Computed values

| formula | case | method | remark | molecular adsorption energy (negative if bound) [eV] |
|---|---|---|---|---|
| TiN(111), with a full layer of O in the places of the next N, and H on one O in three, carrying the product of O-H* + WCl5 → O-WCl4* + HCl | H2 adsorbed, 0.93 nm² cell | r2SCAN+rVV10 | not checked against measurements; the precursor's own reaction is doubtful | -0.06 |
| amorphous HfO2 surface bearing 6.7 OH groups per nm² | Hf(NO3)4 adsorbed on a full inhibitor layer of acetic acid (bound by AcOH + OH* → C2H3O2* + H2O; 6.7 per nm²), 1.19 nm² supercell | ωB97M-V//r2SCAN+rVV10 | not checked against measurements; one patch of a glass that a learned potential made | -1.83 |
| amorphous MoO3 with 4.1 OH per nm² (a model of molybdenum's native oxide), carrying the product of O-H* + Ru(EtCp)(dmpd) → O-Ru(EtCp)* + Hdmpd | H2 adsorbed, 1.46 nm² cell | rev-vdW-DF2//r2SCAN+rVV10 | not checked against measurements; one patch of a glass that a learned potential made; the precursor's own reaction is doubtful | -0.10 |
| clean (10-10) surface of ruthenium | bis(ethylcyclopentadienyl)ruthenium adsorbed on a full inhibitor layer of (dimethylamino)trimethylsilane (bound by SiMe3(NMe2) → SiC5H14N* + ½ H2; 2.2 per nm²), less one molecule per cell,, 0.92 nm² supercell | r2SCAN+rVV10 | not checked against measurements; crowded by its periodic images; its electronic state is in doubt; r2SCAN+rVV10's magnetism here may be an artefact | -1.43 |
| bare Cu(111) | HfCl4 adsorbed on a full inhibitor layer of 1-hexene (bound by BuCHCH2 → C6H11* + ½ H2; 2.7 per nm²), 1.48 nm² cell | rev-vdW-DF2//r2SCAN+rVV10 | not checked against measurements | -0.52 |
| amorphous SiO2 with 4.1 OH per nm² | MoO2Cl2 adsorbed on a full inhibitor layer of phenol (bound by phenol + OH* → C6H5O* + H2O; 4.1 per nm²), 1.45 nm² cell | r2SCAN+rVV10 | not checked against measurements; one patch of a glass that a learned potential made; the slab has a lower form | -0.49 |
| a-Si3N4 slab terminated by NH2 (4.3 nm⁻²) and NH (4.3 nm⁻²) | bis(ethylcyclopentadienyl)ruthenium adsorbed on a full inhibitor layer of phenol (bound by phenol → C6H5O* + H*; 1.7 per nm²), less one molecule per cell,, 1.16 nm² supercell | HSE06-D3(BJ)//r2SCAN+rVV10 | not checked against measurements; one patch of a glass that a learned potential made; the slab has a lower form | -1.36 |
| clean (110) surface of tungsten | bis(acetylacetonato)dioxomolybdenum adsorbed on a full inhibitor layer of butanethiol (bound by BuSH → C4H9S* + ½ H2; 6.1 per nm²), less one molecule per cell,, 1.48 nm² supercell | r2SCAN+rVV10 | not checked against measurements; the reference layer relaxed to a lower form | -0.92 |
| amorphous Al2O3 surface bearing 7.2 OH groups per nm² | MoO2Br2 adsorbed on a full inhibitor layer of acetic acid (bound by AcOH + OH* → C2H3O2* + H2O; 5.4 per nm²), less one molecule per cell,, 1.11 nm² supercell | HSE06-D3(BJ)//r2SCAN+rVV10 | not checked against measurements; one patch of a glass that a learned potential made; the reference layer relaxed to a lower form; the slab has a lower form | -1.25 |
| bare Pt(111) | tetraisopropoxohafnium adsorbed, 1.67 nm² cell | r2SCAN+rVV10 | its electronic state is in doubt | -3.03 |
| clean (110) surface of molybdenum | MoF6 adsorbed on a full inhibitor layer of aniline (bound by aniline → C6H6N* + ½ H2; 2.6 per nm²), 1.54 nm² supercell | optB88-vdW//r2SCAN+rVV10 | not checked against measurements; the adsorbed precursor is ionized, so this holds only at about one per cell | -1.95 |